First-principles data

| Formula | Space group | Functional | Result |
|---|---|---|---|
| Co4 Ga1 S8 | F-43m | r2SCAN | mean energy of the filled sulfur 3p states measured from the Fermi level -3.52 eV |
| As4 Co3 La2 | P-4m2 | r2SCAN | mean energy of the filled arsenic 4s states measured from the Fermi level -11.47 eV; As 4p PDOS per atom integrated over occupied states 3.6; mean energy of the filled arsenic 4p states measured from the Fermi level -3.77 eV |